When the (11$\bar{2}$0) Cd$_{2}$HgSSe$_{2}$ surface in #156 (8.5 Å slab) is calculated with LDA, the ionization potential is 5.69 eV.
When the (100) facet of strontium cadmium arsenide Sr$_{2}$CdAs$_{2}$ in #36 (4.4 Å slab) is calculated with LDA, the ionization potential is 2.91 eV.
Measurements on CdSe (phase not stated) find an ionisation energy of 6.62 eV (single crystal, (110) face, 1x1 surface). We ran r2SCAN on the (110) cubic CdSe surface in #216 (8.6 Å slab) and found that its ionization potential is 6.00 eV.
When the (11$\bar{2}$0) facet of indium gallium zinc oxide InGaZnO$_{4}$ in #160 (8.3 Å slab) is calculated with r2SCAN, the ionization potential is 6.24 eV.